First-principles data

Task: estimate the rev-vdW-DF2//r²SCAN+rVV10 result for the removal of one surface atom as SiF2(g) on F-covered Si(100) at 3.4 F atoms/nm², starting from the clean p(2×2) buckled-dimer surface (1.18 nm² cell) (remark: not checked against measurements; an upper bound).
Answer: removal energy (at the easiest site found, with any ligands taken from the surface) 4.08 eV

Q: What does RPBE//r²SCAN+rVV10 give for the removal of one surface atom as Cu(g) on N-covered Cu(110) at a coverage of 5.6 N atoms/nm², starting from the clean surface (0.72 nm² cell) (remark: not checked against measurements; a rebuilt layer, which a real surface needn't reach; an upper bound)?
A: The removal energy (at the easiest site found, with any ligands taken from the surface) is 3.52 eV.